DFT results

MnZnCr₃AlSe₈ in No. 160; HSE06; calculated bandgap: 1.25 eV
Au3Cu in Pm-3m, +2% biaxial strain in the (111) plane; r2SCAN (remark: doubtful); density of states within about 0.2 eV of the Fermi energy: 0.294 states/eV per atom; avg. Fermi velocity v_F: 9.415 10⁵ m/s; strain energy E_s: 5.498 meV/atom